Calculated properties

* TiIrPt in P63/mmc: r²SCAN+D3(BJ)-ATM+SOC density of states within about 0.2 eV of the Fermi level 0.601 states/eV per atom
* AgNCO in P2₁/m: DFT-LDA calculated widest gap near the Fermi level 3.094 eV, calculated gap between filled and empty levels 3.094 eV